At the r2SCAN level, orthorhombic La$_6$Zn$_5$Si (space group Cmmm, #65) shows an elastic tensor component C$_{44}$ of 34.4 GPa, an elastic tensor component C$_{55}$ of 34.7 GPa and an elastic tensor component C$_{66}$ of 19.1 GPa.

At the r2SCAN level, monoclinic MgAg$_4$Ga$_3$ (space group C2/m, #12) shows an elastic tensor component C$_{11}$ of 140 GPa, an elastic tensor component C$_{12}$ of 60.4 GPa, an elastic tensor component C$_{13}$ of 56.4 GPa, an elastic tensor component C$_{22}$ of 98.3 GPa, an elastic tensor component C$_{23}$ of 68.5 GPa and an elastic tensor component C$_{33}$ of 126 GPa.

At the r2SCAN level, monoclinic V$_4$W$_4$Mo$_3$ (space group C2/m, #12) shows an elastic tensor component C$_{11}$ of 383 GPa, an elastic tensor component C$_{12}$ of 185 GPa, an elastic tensor component C$_{13}$ of 218 GPa, an elastic tensor component C$_{22}$ of 387 GPa, an elastic tensor component C$_{23}$ of 211 GPa and an elastic tensor component C$_{33}$ of 368 GPa.

According to r2SCAN+rVV10, rhombohedral W$_3$Te$_4$ (space group R$\bar{3}$, #148) has an elastic tensor component C$_{15}$ of -8.3 GPa.